DFT results

crystal, space group, system, theory, remark, directional harmonic mean hole mass ⟨1/m_h*⟩⁻¹ [m0]
pseudobrookite-type MgTi₂O₅, -, -, DFT (PBEsol), -, 1.049
RbMg₄Bi₃, P4/mmm, -, r²SCAN+D3(BJ), -, 0.457
C₂H₃N, P2₁/c, at 3 gigapascals, r²SCAN+D3(BJ), doubtful, 3.018
K2NiF4-type Sr₂SnO₄, I4/mmm, at 1.5 gigapascals, r2SCAN meta-GGA, -, 1.375